triclinic C$_{45}$H$_{27}$EuO$_6$ [P1, no. 1] by r2SCAN+rVV10 -> spontaneous magnetization 0.087 T, P(E$_F$) 64 %
monoclinic VNiO$_4$ [C2/m, no. 12] by r2SCAN+U -> spontaneous magnetization 0.17 T, P(E$_F$) 100 %
orthorhombic VCrMnO$_4$ [Imma, no. 74] by r2SCAN+U -> spontaneous magnetization 0.15 T
orthorhombic Ru$_2$RaXe$_5$F$_{22}$ [Fmmm, no. 69] by DFT (r2SCAN) -> spontaneous magnetization 0.12 T
orthorhombic Ni$_2$ScB$_4$ [Immm, no. 71] by DFT (r2SCAN) -> spontaneous magnetization 0.036 T, P(E$_F$) 11 %
Li2MnTi2S6 [C2/m] by DFT (r2SCAN) -> spontaneous magnetization 0.30 T
rhombohedral ZnCo$_2$Ca [R3m, no. 160] by DFT (r2SCAN) -> spontaneous magnetization 0.42 T, P(E$_F$) -16 %
hexagonal Co$_5$FeGe$_3$ [P6$_3$/mcm, no. 193] by DFT (r2SCAN) -> spontaneous magnetization 0.50 T, P(E$_F$) -36 %
monoclinic OsPb$_2$LiO$_6$ [P2$_1$/c, no. 14] by DFT (r2SCAN) -> spontaneous magnetization 0.091 T, P(E$_F$) 84 %
LiIn2VCl5 [Cmc21] by r2SCAN+U+rVV10 -> spontaneous magnetization 0.16 T
KNpF6 [Fm-3m] by DFT (r2SCAN) -> spontaneous magnetization 0.11 T
MnIn5Br8 [R3m] by r2SCAN+U+rVV10 -> spontaneous magnetization 0.095 T
tetragonal Ti$_2$Pu$_2$O$_5$Se$_2$ [I4/mmm, no. 139] by DFT (r2SCAN) -> spontaneous magnetization 0.66 T, P(E$_F$) 94 %
orthorhombic ScZnSr$_2$O$_5$ [Cmc2$_1$, no. 36] by DFT (r2SCAN) -> spontaneous magnetization 0.097 T, P(E$_F$) -99 %
rhombohedral CoSi$_{64}$ [R$\bar{3}$m, no. 166] by DFT (r2SCAN) -> spontaneous magnetization 0.009 T
tetragonal Mn$_4$N$_3$ [I4/mmm, no. 139] by DFT (r2SCAN) -> spontaneous magnetization 0.13 T, P(E$_F$) 47 %
triclinic Zr$_9$ScO$_{20}$ [P1, no. 1] by DFT (r2SCAN) -> spontaneous magnetization 0.034 T, P(E$_F$) -78 %
triclinic Rb$_2$CuCr$_4$O$_{14}$·2H$_2$O [P$\bar{1}$, no. 2] by r2SCAN+U -> spontaneous magnetization 0.031 T
orthorhombic Ce$_2$Te$_5$ [Cmcm, no. 63] by r2SCAN+rVV10 -> spontaneous magnetization 0.098 T, P(E$_F$) 48 %
Na3Cr2TiSe6 [C2/m] by DFT (r2SCAN) -> spontaneous magnetization 0.32 T
TaNi14Al [P4/mmm] by DFT (r2SCAN) -> spontaneous magnetization 0.43 T, P(E$_F$) -77 %
cubic Cu$_6$YO$_8$ [Fm$\bar{3}$m, no. 225] by DFT (r2SCAN) -> spontaneous magnetization 0.055 T, P(E$_F$) -1 %
orthorhombic Au$_5$SrBa$_{12}$ [Immm, no. 71] by DFT (r2SCAN) -> spontaneous magnetization 0.015 T, P(E$_F$) 3 %
triclinic Cu$_2$Fe$_3$TiP$_6$O$_{24}$ [P1, no. 1] by r2SCAN+U -> spontaneous magnetization 0.33 T, P(E$_F$) 46 %
triclinic C$_{16}$H$_{28}$CoN$_{10}$O$_{10}$ [P$\bar{1}$, no. 2] by r2SCAN+rVV10 -> spontaneous magnetization 0.061 T
MnPt6In [P4/mmm] by DFT (r2SCAN) -> spontaneous magnetization 0.44 T, P(E$_F$) 16 %
triclinic V$_3$OF$_{11}$ [P$\bar{1}$, no. 2] by r2SCAN+U+rVV10 -> spontaneous magnetization 0.064 T
tetragonal Mg$_3$Y$_4$ [I4/mmm, no. 139] by DFT (r2SCAN) -> spontaneous magnetization 0.15 T, P(E$_F$) -41 %
tetragonal AlRuMnV [P4mm, no. 99] by DFT (r2SCAN) -> spontaneous magnetization 0.40 T, P(E$_F$) -61 %
rhombohedral EuMnC$_2$O$_6$ [R$\bar{3}$, no. 148] by r2SCAN+U -> spontaneous magnetization 0.19 T
monoclinic Np$_2$BrF$_6$ [C2/m, no. 12] by r2SCAN+U -> spontaneous magnetization 0.56 T
Co2Ni3 [Fdd2] by DFT (r2SCAN) -> spontaneous magnetization 1.29 T, P(E$_F$) -73 %; vs experimental value: Ni0.6Co0.4 (alloy, fcc, Fm-3m): saturation magnetisation = 1.16 T